With r2SCAN, we obtain for Re2Hf3Mg (P4/mmm) an atomic volume of 19 Å³ per atom.

Calculations on n = 3 Ruddlesden–Popper Ti3Sr4O10 with r2SCAN yield a magnetization M of 0.0 Bohr magnetons per atom.

Calculations on KFeH3 (P63/mmc) with r2SCAN yield a crystal density of 2.49 g/cm3, a cohesion energy of 2.61 eV atom⁻¹ and a density of states at the Fermi energy of 0.313 per eV per atom.

With PBE, we obtain for Be2Cu5Y3Si5 (Imm2) a Young's modulus E of 181 GPa.

With r2SCAN+D4, we obtain for CPNCl2 (P2_1/m) an atomic volume of 24 Å³ per atom.

Calculations on CsLa2I5 (I4/mcm) (compare: mixture) with LDA against the same mixture yield a LDA decomposition energy (compound minus competing-phase mixture) of -20 meV atom⁻¹.

Calculations on TcCuBa2O5 (Pmmm) with r2SCAN+rVV10 yield a crystal density of 6.82 g/cm3, an energy relative to the most stable decomposition products of 53 meV atom⁻¹, a cohesion energy of 5.47 eV atom⁻¹ and a density of states at the Fermi energy of 0.12 per eV per atom.

Calculations on YLiTe2 (C2/m) with HSE06 yield a computed minimum vertical gap between the valence and conduction bands of 1.85 eV, a crystal density of 4.70 g/cm3 and an energy relative to the most stable decomposition products of 9 meV atom⁻¹.

Calculations on ZnLa2Sb4 (P-4m2) with r2SCAN yield a rigidity modulus of 28 GPa and a Young's modulus E of 72 GPa.

With r2SCAN, we obtain for MnTiN2 (P4/mmm) a crystal density of 5.79 g/cm3, an energy relative to the most stable decomposition products of -3 meV atom⁻¹, a cohesion energy of 5.64 eV atom⁻¹ and a density of states at the Fermi energy of 0.34 per eV per atom.

With PBE, we obtain for B7O9F3 (C2) a crystal density of 0.86 g/cm3 and a cohesion energy of 6.43 eV atom⁻¹.

With r2SCAN, we obtain for Fe2Nb3TaB4 (Amm2) a formation energy of -0.7 eV atom⁻¹.

Calculations on LiNi2RhO6 (Cm) with r2SCAN yield a crystal density of 5.88 g/cm3, a cohesion energy of 4.48 eV atom⁻¹ and a density of states at the Fermi energy of 0.229 per eV per atom.

With r2SCAN, we obtain for IrNaGe4 (I4/mcm) a formation energy of -0.1 eV atom⁻¹.

With HSEsol, we obtain for CuRb2Sb (Cmcm) a computed band gap of 1.8 eV.

Calculations on Ni2MnIn3Cl9 (Cmmm) with r2SCAN+U+rVV10 yield a computed band gap of 1.9 eV.